DFT results

Mg<sub>5</sub>Tl<sub>2</sub>Ga (space group I4/mcm, no. 140), (110) facet
functional: DFT (r2SCAN)
surface energy σ: 0.60 J m⁻²

BaPd<sub>2</sub>Ge<sub>2</sub> (space group I4/mmm, no. 139), (102) facet
functional: DFT-PBEsol
surface energy σ: 0.82 J m⁻²